Computed values

| Compound | Space group | System | Theory | Theoretical minimum direct energy gap [eV] |
|---|---|---|---|---|
| Cu2InGaO4 | P-3m1 | at 9 GPa | HSE06 | 3.261 |